Compound	Space group	System	Method	Calculated minimum vertical band gap [eV]
Mg2HgZn2Se5	I-4m2	at 1 GPa	HISS+SOC	2.210
Mg2CdZnO4	P-4m2	at 2 GPa	vdW-DF3-opt2	1.344
InAl3AsSb3	Amm2	-	CAM-B3LYP	3.392
tetragonal AgCuGa₂Se₄ (silver copper gallium selenide)	I4̄	at 6 GPa	evGW0@r²SCAN	1.484